Compound & Space group & System & Functional & Result & experiment \\
\hline
tetragonal LaOF & - & -3.6% axial strain in the [110] direction & GGA-PBEsol & unit-cell parameter a 3.982 Å; lattice parameter c 5.834 Å; ρ 6.249 g/cm3; average nearest-neighbor distance ⟨dNN⟩ 2.435 Å; minimum first-shell distance around F 2.586 Å; distance from F to its farthest first-shell neighbor 2.917 Å & unstrained LaOF (CaF2 type, Fm-3m): density = 6 g/cm³ (X-ray density from lattice constants, X-ray diffraction); unstrained LaOF (γ, tetragonal, P4/nmm): a = 4.091, c = 5.852 Å (stabilised by excess fluoride) \\
ordered Sn0.5Ge0.5Se & Pmc21 & (001) plane strained biaxially by -1.5% & rev-vdW-DF2 & unit-cell parameter a 3.970 Å; b-axis lattice constant 4.381 Å; lattice parameter c 11.37 Å; ρ 5.867 g/cm3; average nearest-neighbor distance ⟨dNN⟩ 2.631 Å; minimum first-shell distance around Se 2.553 Å & - \\
La2Ni5Si4 & Fmmm & - & GGA-PBE & unit-cell parameter a 5.572 Å; b-axis lattice constant 9.786 Å; lattice parameter c 12.92 Å & - \\
Li2MgMn3O8 & R-3m & - & GGA-PBE & unit-cell parameter a 5.774 Å; lattice parameter c 14.68 Å; ρ 3.890 g/cm3; average nearest-neighbor distance ⟨dNN⟩ 1.929 Å & - \\
PrFe4Co3O12 & Im-3 & - & PBE+U & unit-cell parameter a 7.497 Å & - \\
RhCuAl2 & P4/mmm & - & GGA-PBE & unit-cell parameter a 2.994 Å; lattice parameter c 6.013 Å; ρ 6.792 g/cm3; average nearest-neighbor distance ⟨dNN⟩ 2.596 Å & - \\
Ti3Co20C6 & Fm-3m & - & GGA-PBE & unit-cell parameter a 10.37 Å & - \\
Cu2InGaSe4 & I-4 & +3% biaxial strain in the (001) plane & GGA-PBE & unit-cell parameter a 5.949 Å; lattice parameter c 11.14 Å; ρ 5.288 g/cm3; average nearest-neighbor distance ⟨dNN⟩ 2.490 Å; minimum first-shell distance around Se 2.456 Å; distance from Se to its farthest first-shell neighbor 2.656 Å & - \\
Ba3Ti2SnO9 & Cmmm & - & GGA-PBE & unit-cell parameter a 5.770 Å; b-axis lattice constant 17.31 Å; lattice parameter c 4.096 Å; ρ 6.255 g/cm3; average nearest-neighbor distance ⟨dNN⟩ 2.175 Å; minimum first-shell distance around O 1.984 Å & - \\
BaSr2Ti3O9 & P4/mmm & - & r²SCAN & unit-cell parameter a 3.942 Å; lattice parameter c 11.82 Å; ρ 5.424 g/cm3; average nearest-neighbor distance ⟨dNN⟩ 2.124 Å & - \\
TiCo & P-6m2 & - & GGA-PBEsol & unit-cell parameter a 2.820 Å; lattice parameter c 3.758 Å; ρ 6.852 g/cm3; average nearest-neighbor distance ⟨dNN⟩ 2.486 Å & - \\
Ba2ZrTiO6 & Fm-3m & - & LDA & unit-cell parameter a 8.104 Å; ρ 6.362 g/cm3; average nearest-neighbor distance ⟨dNN⟩ 2.158 Å & - \\
4H-SiC & P63mc & -1.5% biaxial strain in the (0001) plane & GGA-PBE & unit-cell parameter a 3.047 Å; lattice parameter c 10.16 Å; ρ 3.260 g/cm3; average nearest-neighbor distance ⟨dNN⟩ 1.873 Å; minimum first-shell distance around C 1.872 Å; distance from C to its farthest first-shell neighbor 1.900 Å & unstrained SiC (4H, P63mc): a = 3.074, c = 10.061 Å, density = 3.21 g/cm³ \\
LaNiZn2 & Cmmm & - & GGA-PBEsol & unit-cell parameter a 4.145 Å; b-axis lattice constant 18.19 Å; lattice parameter c 3.975 Å; ρ 7.277 g/cm3; average nearest-neighbor distance ⟨dNN⟩ 2.606 Å; minimum first-shell distance around La 3.098 Å & - \\
SnZnS2 & P-6m2 & under an applied pressure of 1.5 GPa & rev-vdW-DF2 & unit-cell parameter a 3.796 Å; lattice parameter c 16.41 Å; ρ 4.024 g/cm3; average nearest-neighbor distance ⟨dNN⟩ 2.429 Å; minimum first-shell distance around S 2.231 Å; distance from S to its farthest first-shell neighbor 2.652 Å & - \\
YScAuGa & P-43m & under an applied pressure of 1.5 GPa & GGA-PBEsol & unit-cell parameter a 6.859 Å; ρ 8.244 g/cm3; average nearest-neighbor distance ⟨dNN⟩ 2.934 Å; minimum first-shell distance around Y 2.924 Å; distance from Y to its farthest first-shell neighbor 3.017 Å; volume change -1.568 % & - \\